First-principles data

Zn2InGa4 (space group Immm); r2SCAN; real part ε_1 of the complex permittivity for 633 nm light: -47; ε″(633 nm): 29